First-principles data

Compound & Space group & System & Theory & Remark & Surface energy [J m⁻²] \\
\hline
Pd$_{3}$Al$_{2}$ & I4/mmm, tetragonal & (112)-oriented surface & r2SCAN & - & 1.58 \\
post-perovskite magnesium metagermanate & - & (131)-oriented surface & r2SCAN+rVV10 & - & 1.50 \\
Ba2Zr2Si3O12 & P213 & (100) surface & r2SCAN & - & 1.34 \\
zinc-blende beryllia & - & (110)-oriented surface & r2SCAN & - & 1.66 \\
TiBe4 & I4/mmm & (110) surface & r2SCAN & - & 2.36 \\
HgAu$_{2}$GeTe$_{3}$S & Cm, monoclinic & (11$\bar{1}$)-oriented surface & r2SCAN+rVV10 & perhaps lowered by a distortion & 0.28 \\
Co$_{2}$Be & I4/mmm, tetragonal & (100)-oriented surface & r2SCAN & - & 2.74 \\
YAlC & Cmcm & (111) surface & r2SCAN & - & 0.93 \\
PdSi29N40 & P1 & (100) surface & r2SCAN & - & 2.33 \\
V2IrB2 & Pnnm & (031) surface & PBEsol & - & 3.23 \\
NbMnSi & P$\bar{6}$2m, hexagonal & (20$\bar{2}$1)-oriented surface & r2SCAN & - & 2.34 \\
Ag$_{2}$BiCuSe$_{4}$ & I$\bar{4}$2m, tetragonal & (114)-oriented surface & r2SCAN+rVV10 & perhaps lowered by a distortion & 0.42 \\